r²SCAN predicts that a (100) slab of Ir-Rh-Co compound Ir8Rh2Co (No. 12) (thickness t = 13.2 Å) has a D(E) averaged from about 0.2 eV below to about 0.2 eV above EF of 1.115 states/eV per atom, a spin polarization around the Fermi energy of -11.29 % and a max. atomic spin moment ms of 2.033 μB.
AM05 predicts that Mg3Y3IrCuZn (No. 143) has a D(E) averaged from about 0.4 eV below to about 0.4 eV above EF of 0.785 states/eV per atom.
r²SCAN+D3(BJ) gives Ag substituting for Zr in zirconium sulfide ZrS3 (No. 11) (1 of 8 replaced) (remark: doubtful: it includes the strain energy of another functional's geometry) a substitution energy E_sub of 7.51 eV.
r²SCAN+rVV10 gives a (10-10) slab of Pd-Cu-Ga compound Pd7Cu4Ga (No. 164) (thickness t = 7.3 Å) a surface energy γ of 1.93 J/m2.